Calculated properties

- monoclinic Na4CO4 [C2/c], fluorine on the oxygen site (F(O)): the study of a defect in HSE06 (on r2SCAN's structures) HSE06 donor level below the CBM 0.37 eV, deepest defect energy level above the VBM or below the CBM, whichever is closer (DFT-HSE06) 0.37 eV